Calculated properties

We ran HSEsol on Ca3AgMg2 (space group P4/mmm) and found that its mean atomic volume is 28.9 A^3/atom.

We ran DFT-HSE06 on Li5H4F (space group R-3m) and found that its calculated lowest direct band-gap energy E_dir is 4.716 eV.

We ran BLYP on ScCu4In (space group F-43m) (+0.8% uniaxial deformation along [001]) and found that its mean atomic volume is 15.8 A^3/atom.

We ran GFN1-xTB (tight binding) on In5As4Sb (space group R3m) and found that its mean atomic volume is 29.4 A^3/atom.

When SrCaNI (space group P-3m1) is calculated with SG4, the mean atomic volume is 24.1 A^3/atom.

When Al4BAs3Sb2 (space group Cm) (lattice fixed to that of Ga4BAs3Sb2) is calculated with DFT-r2SCAN, the lowest optical-branch frequency at the BZ center (negative for an imaginary mode) is 71.99 cm⁻¹.

We ran r2SCAN+SOC on AuIn2 (space group Fm-3m) (+1% equibiaxial strain in (110)) and found that its DOS near E_F (about ±0.2 eV) is 0.331 states/eV per atom, its average electron speed at the Fermi level is 11.42 10⁵ m/s, its energy relative to the unstrained structure is 0.819 meV per atom and its average in-plane stress (σ_xx + σ_yy)/2 (tensile > 0) is 0.864 GPa.

When SnSc2Se4 (space group R-3m) is calculated with r2SCAN+rVV10, the density is 4.957 g/cm^3, the mean NN distance is 2.739 Å, the cell length a is 3.952 Å, the unit-cell edge length c is 38.96 Å and the ⟨d⟩ from the Sc site to its 6 NNs is 2.745 Å.

When Ti4Ni3Cu (space group Pmmm) is calculated with DFT-PBEsol, the lowest optical-branch frequency at the BZ center (negative for an imaginary mode) is -75.17 cm⁻¹.

We ran PET-OMAD-S (machine-learned potential) on stannite Cu2ZnGeSe4 (space group I-42m) and found that its G_VRH is 26.40 GPa, its E_Hill is 69.99 GPa, its C11 is 88.09 GPa, its C12 is 56.42 GPa, its C13 is 56.24 GPa and its C33 is 87.95 GPa.

When LiCrBr4 (space group I-4) is calculated with AM05+SOC, the magnetic moment is 0.00 μB/atom.

We ran PET-MAD-S 1.6 (machine-learned potential) on MgZn3S4 (space group R3m) (on the lattice of MgZn3Se4) and found that its lowest optical-branch frequency at the BZ center (negative for an imaginary mode) is 55.82 cm⁻¹.

We ran DFT-PBEsol on Li2NbBiO6 (space group R-3) and found that its bulk elastic modulus is 127 GPa.

When Pd5InAs (space group P4/mmm) is calculated with MS-PBEl, the DOS near E_F (about ±0.2 eV) is 0.151 states/eV per atom.

When CdC2N2Se2 (space group C2/c) is calculated with LMBJ (remark: doubtful), the conduction-band effective mass is 1.55 m0.

We ran PET-MAD-S 1.6 (machine-learned potential) on MgCdZnTe3 (space group Imm2) and found that its G_VRH is 16.40 GPa, its E_Hill is 43.26 GPa, its Poisson's ratio (Voigt–Reuss–Hill average) is 0.319, its longitudinal sound speed in the polycrystalline material is 3.509 km s⁻¹, its v_t (polycrystal) is 1.810 km s⁻¹ and its Debye temperature from elastic constants is 189.4 K.